Simulation summary

Calculations on Ba₃Sc₂O₅F₂ (I4/mmm) with r2SCAN yield a √⟨u²⟩ per Cartesian component for Ba at 298 K of 0.086 angstrom, a √⟨u²⟩ per Cartesian component for Sc at 298 K of 0.068 angstrom, a √⟨u²⟩ per Cartesian component for O at 298 K of 0.096 angstrom and a √⟨u²⟩ per Cartesian component for F at 298 K of 0.134 angstrom. With r2SCAN, we obtain for Y₂Pd₂O₅ (P4₂/m) (at T = 300 K) a heat-carrier mean free path (median) of 48 nm, a median vg (heat carriers) of 3.8 km/s and a median phonon scattering time for heat-carrying modes of 13 ps. Calculations on L12 ScRh₃ with r2SCAN yield a λ of 0.44, a relative contribution of the three lowest phonon branches to λ of 29 %, a superconducting Tc of 0.64 K, an anisotropic superconducting transition temperature of 0.90 K, a Tc (McMillan) of 0.72 K and a superconducting transition temperature from the Allen–Dynes formula of 0.73 K. With r²SCAN+rVV10 and r²SCAN, we obtain for PdSe₆Br₂ (P1̄) a mean longitudinal optical phonon energy of 12 meV.